Task: estimate the DFT (PBEsol) result for monoclinic Si5Se7 (C2/m, #12).
Answer: average first-shell bond length around the Si site 2.707 Å

Q: What does PET-MAD-S 1.6 (machine-learned potential) give for Ba2N6IBr (Pm)?
A: The lowest zone-center optical phonon frequency (negative if imaginary) is 50.83 cm-1.